## Ca2NdNbO6 in P21
HSE06, on r2SCAN's cells results
remark: 4f levels left out
dE_g/d(ln V) (HSE06): -1.91 eV
pressure coefficient of the HSE06 band gap: 13.8 meV per GPa